| compound | symmetry | functional | g(E<sub>F</sub>) [per eV per atom] |
|---|---|---|---|
| Sr2Pd6InGe | C2/m | r²SCAN | 0.31 |
| RhZr<sub>10</sub>Sb<sub>5</sub> | #97 | r²SCAN | 0.65 |
| PdRhLa<sub>2</sub>P<sub>2</sub> | #187 | r²SCAN | 0.26 |
| SnFe<sub>3</sub> | #221 | r²SCAN | 0.39 |
| Am<sub>3</sub>Si<sub>4</sub> | #71 | r²SCAN | 0.60 |
| AuNb<sub>2</sub>Ta | #99 | r²SCAN | 0.82 |
| GaZn<sub>4</sub>Au<sub>5</sub> | #123 | r²SCAN | 0.22 |
| ZrNi6Sn | P4/mmm | r²SCAN | 0.24 |